DFT results

## Sn2Te2Se (space group R-3m), two-dimensional (2D) nanosheet, 1-layer-thick film
v2-sregTM results
computed VBM–CBM gap: 0.00 eV

## Sb2STe2 (space group Pm), sheet, 2 layers
r2SCAN+rVV10 results
remark: doubtful
conduction band minimum below the vacuum level: 4.77 eV

## CaMg6VO8 (space group P4/mmm), neutral missing O atom (next to 5 Mg and 1 V), calculated in a cell of 32 atoms
HSE06 hybrid DFT results
computed HOMO-LUMO gap: 2.778 eV
total spin moment per cell: 5.999 μB
largest local magnetic moment (spin contribution): 2.615 μB

## MgZrSb2 (10-10) surface (space group P-3m1), 7.1 Å thick layer
DFT-LDA results
remark: doubtful: it includes the strain energy of another functional's geometry
surface formation energy: 0.99 J/m2

## FeRh2Al3 (101) surface (space group P4/mmm), 8.3 Å thick layer
DFT-LDA results
remark: doubtful: it includes the strain energy of another functional's geometry
surface formation energy: 2.95 J/m2

## PdNi3 (010) surface (space group C2/m), 6.4 Å thick layer
HSE06 hybrid DFT results
computed VBM–CBM gap: 0.00 eV

## Ba2Pt3 (space group Cmce)
DFT (PBEsol) results
lowest ω_opt(Γ) (< 0 if imaginary): 48.72 cm⁻¹

## Mg5STe4 (space group I-4m2), (100) surface, 9.0 Å film
PET-MAD-S 1.6+D3(BJ) (machine-learned potential) results
remark: doubtful: the cells may differ in a second way, such as a distortion that only some of them made, so their differences needn't come from the stated change
surface formation energy: 0.50 J/m2

## TaNb11 (space group Immm), (001) surface, 14.8 Å film
r2SCAN+SOC results
work function Φ: 3.53 eV

## ScTiGe4, (010) thin film, ca. 9 Å thick, in the ordered crystal's own setting, outermost Sc sites occupied by La
DFT (PBEsol) results
⟨dNN⟩: 2.636 Å
z_max − z_min of the atomic positions: 8.252 Å
substituent–host NN distance in the slab: 2.947 Å

## LaYAuZn (110) surface (space group P4mm), 7.7 Å thick layer
PET-MAD-S 1.6 (machine-learned potential) results
surface formation energy: 0.96 J/m2

## PdNi (11-20) surface (space group P3m1), 7.9 Å thick layer
MEAM (force field) results
surface formation energy: 1.62 J/m2

## Sr2CaSnTe4 (space group P2/m), neutral missing Ca atom, calculated in a cell of 32 atoms
HSE06 hybrid DFT results
computed maximum bandgap in the neighbourhood of the Fermi energy: 2.165 eV
computed HOMO-LUMO gap: 0.000 eV

## Ga2AlN2P (space group Imm2), (100) surface, 10.2 Å film
DFT-LDA results
remark: doubtful: it includes the strain energy of another functional's geometry
surface formation energy: 1.11 J/m2

## ZrSiO4 (space group I41/amd), Ag substituting for Zr, 1 in 6
r2SCAN meta-GGA results
lattice parameter along the a axis: 6.616 Å
c lattice constant: 6.053 Å
avg. dopant–NN distance (8 neighbors): 2.310 Å
relative variation of the volume per atom: 0.849 %

## Nb2W2S7Te (space group P3m1), Ta substituting for W (site 2 of 2), substituted fraction x = 1/6
r2SCAN+D3(BJ)-ATM results
energy of substitution: -1.23 eV

## Hf6NO (space group R-3)
SevenNet-l3i5 (machine-learned potential) results
isotropic shear modulus μ (Hill approximation): 47.43 GPa
Young's modulus E in the Hill approximation: 128.3 GPa
C11: 198.9 GPa
C12: 103.2 GPa
C13: 118.3 GPa
C33: 245.2 GPa

## MgV2O4 (space group Imma), N substituting for O (next to 2 Mg and 2 V), substituted fraction x = 1/16
r2SCAN meta-GGA results
lattice parameter along the a axis: 5.842 Å
length of lattice vector b: 5.938 Å
c lattice constant: 8.453 Å
avg. dopant–NN distance (4 neighbors): 2.017 Å
relative variation of the volume per atom: -0.181 %

## In3Se4 (110) surface (space group C2/m), 3.8 Å thick layer
HSE06 hybrid DFT results
remark: doubtful: it includes the strain energy of another functional's geometry
surface formation energy: 0.18 J/m2

## VW5N6 (space group P-6m2)
HSE03 results
N(E) within ~0.4 eV of EF: 0.433 states/eV per atom

## Ba3Mg2Cu2Sb4 (space group P-3m1), neutral Cu vacancy, 44-atom cell, from the pure elements
MACE-MPA-0 (machine-learned potential) results
formation energy: 0.19 eV

## TiTe4 (space group P4/mcc)
PBEsol+DMFT results
maximum PM-phase persistent d-shell moment: 0.075 μB
largest instantaneous d-shell magnetic moment: 1.614 μB
quasiparticle mass enhancement: 1.050

## Sr2ZnO2I2, S substituting for O in a sheet, substituted fraction x = 1/8
HSEsol results
computed maximum bandgap in the neighbourhood of the Fermi energy: 2.766 eV
computed HOMO-LUMO gap: 2.766 eV

## Ba3Ti2MnO9 (space group P-3m1), neutral missing Ba atom (site 1 of 2), supercell size: 45 atoms, reference: pure elements
r2SCAN+rVV10 results
formation energy: 10.20 eV